First-principles data

Formula	Space group	Case	Method	Result
ordered In0.25Ga0.5Al0.25P	P-4m2	+1.5% axial strain in the [001] direction	HSE06@PBE	calculated band gap 2.1 eV
MgZnGeO4	Imma	-1% axial strain in the [100] direction	PBEsol	calculated Eg^dir 1.912 eV
Ba2HfZrP4	P4mm	-1% biaxial strain in the (001) plane	PBEsol	(001) out-of-plane strain 0.670 %
TaScS2	P-6m2	-	PET-OMAD-S (machine-learned potential)	V/N 19 A^3/atom